Calculated properties

Within r²SCAN, CoCu5As2Se4 (P-6m2) is found to have a calculated Eg of 0.00 eV.
Ag7Cr4O16 (R-3m) was studied in r²SCAN, where its mass density equals 5.70 g/cc, its signed distance to the hull of all other phases (positive above) equals 17 meV/atom, its cohesive energy of the solid equals 4.12 eV atom⁻¹ and its density of states at the Fermi level equals 0.27 per eV per atom.
Within r²SCAN, the (001) surface of NiV11O18 (P1) is found to have a γ_surf of 1.49 J m-2.
Within HSE, B1 cadmium sulphide is found to have a calculated Eg of 1.24 eV. Experimentally, CdS (greenockite, P63mc) has a band gap of 2.4 eV.